First-principles data

- Ni3Si [Pm-3m], interstitial H, under 1 bar of H2, if no compound forms: RPBE on rescaled r²SCAN geometries (remark: not checked against measurements) log10 of the solubility in H atoms per host atom (100 °C) -4.6, log10 of the solubility in H atoms per host atom (400 °C) -4.4, log10 of the solubility in H atoms per host atom (800 °C) -4.3
- molybdenum silicide (Mo3Si) [No. 223], interstitial hydrogen (H_i), at 1 bar H2, assuming no compound formation: PBEsol on rescaled r²SCAN geometries (remark: not checked against measurements) log10 of the solubility in H atoms per host atom (100 °C) -16.2, log10 of the solubility in H atoms per host atom (400 °C) -10.3, log10 of the solubility in H atoms per host atom (800 °C) -7.6
- niobium carbide (NbC) [No. 225], interstitial hydrogen (H_i), at 1 bar H2, assuming no compound formation: RPBE on rescaled r²SCAN geometries (remark: not checked against measurements; the defect's cell may have distorted, which slightly raises its energy) log10 of the solubility in H atoms per host atom (100 °C) -32.4, log10 of the solubility in H atoms per host atom (400 °C) -19.3, log10 of the solubility in H atoms per host atom (800 °C) -13.3
- NbAl3 [I4/mmm], interstitial H, under 1 bar of H2, if no compound forms: RPBE on rescaled r²SCAN geometries (remark: not checked against measurements) log10 of the solubility in H atoms per host atom (100 °C) -12.3, log10 of the solubility in H atoms per host atom (400 °C) -8.4, log10 of the solubility in H atoms per host atom (800 °C) -6.6
- Re [No. 194], interstitial hydrogen (H_i), at 1 bar H2, assuming no compound formation: PBEsol on rescaled r²SCAN geometries log10 of the solubility in H atoms per host atom (100 °C) -2.6, log10 of the solubility in H atoms per host atom (400 °C) -2.9, log10 of the solubility in H atoms per host atom (800 °C) -3.1
- Ni-Al compound Ni3Al [No. 221], interstitial hydrogen (H_i), at 1 bar H2, assuming no compound formation: PBEsol on rescaled r²SCAN geometries (remark: not checked against measurements; run without spin, though r2SCAN would give the crystal moments; beyond the dilute limit, so only a formal value) log10 of the solubility in H atoms per host atom (100 °C) 5.5, log10 of the solubility in H atoms per host atom (400 °C) 1.3, log10 of the solubility in H atoms per host atom (800 °C) -0.7
- Cu [No. 225], H–vacancy complex, exposed to H2 gas at 1 bar, equilibrium vacancy population, compound formation suppressed: PBEsol on rescaled r²SCAN geometries (remark: not checked against measurements) log10 of the solubility in H atoms per host atom (100 °C) -19.2, log10 of the solubility in H atoms per host atom (400 °C) -11.8, log10 of the solubility in H atoms per host atom (800 °C) -8.3
- V [No. 229], H–vacancy complex, exposed to H2 gas at 1 bar, equilibrium vacancy population, compound formation suppressed: PBEsol on rescaled r²SCAN geometries (remark: not checked against measurements; run without spin, though r2SCAN would give the crystal moments) log10 of the solubility in H atoms per host atom (100 °C) -25.5, log10 of the solubility in H atoms per host atom (400 °C) -15.3, log10 of the solubility in H atoms per host atom (800 °C) -10.6